According to DFT-PBE, AgAlSSe in Cc, No. 9 has a ΔHf of -0.71 eV atom⁻¹.
According to MACE-MPA-0 (machine-learned potential), a sheet of Janus PtSSe in P3m1 (1 layer) (remark: doubtful: it includes the strain energy of another functional's geometry) has a ΔHf of -0.33 eV atom⁻¹.